First-principles data

Within PBEsol + Boltzmann transport with a constant mean free path, L12 Ag3Mg (space group #221) (r2SCAN structure) (remark: the same calculation in r2SCAN missed its lab check) is found to have an apparent Hall density at T = 295 K based on the magnitude of the average RH of 17.2 ×10²² cm⁻³ and a Hall mobility per nm of mean free path at 295 K of 0.418 cm²/Vs.

Within PBEsol on r²SCAN+rVV10 geometries, the 180° domain wall on the (10-10) plane in wurtzite Zn0.833Ca0.167O (the zigzag inversion boundary IDB*, one random arrangement of 216 sites) (remark: not checked against measurements; the path didn't fully converge) is found to have an average domain wall migration barrier per unit area for a one-step advance of a flat wall of 198 mJ/m².

Within r2SCAN, the bcc molybdenum (110) junction with an approximately 10 Å thick melt-quenched TaN film at the interface (the lowest in energy of 3 small samples, listed from the bottom up, close-packed rows parallel) (remark: this method missed its lab check; a learned potential made the glass; it has moments that may be an artifact) is found to have a lowest unrelaxed work of separation among the cuts of 4.64 J m-2, a relaxed separation work at the cut weakest under rigid separation of 3.48 J m-2, a rigid W_sep between the lower Mo and the TaN of 4.64 J m-2 and a rigid-cut work of separation, TaN/upper Mo of 5.64 J m-2.

Within PBE0-D3(BJ)/SMD//B3LYP-D4, Si-Si scission by F⁻(aq) (Si model cluster: Si(OH)3-SiH3) (2 further explicit waters, etchant at 1 mol/L, associative path) (remark: this method missed its lab check) is found to have a ΔG of the reactant complex vs. separated reactants (25 °C) of -3.3 kJ/mol, a relative Gibbs energy of TS1 (Si-F formation, 25 °C, separated reactants taken as zero) of 31.4 kJ/mol, a Gibbs free energy at 25 °C of adduct intermediate Int1 referenced to the infinitely separated reactants of 16.8 kJ/mol, a ΔG_TS2 (Si-Si breaking, T = 25 °C, relative to the free reactants) of 40.4 kJ/mol, a G_rel of intermediate 2 after bond scission and attachment of a new group to the center (25 °C, reference: separated reactants) of 9.6 kJ/mol and a Gibbs free energy of TS3 (H transfer) relative to the separated reactants at 25 °C of 9.7 kJ/mol.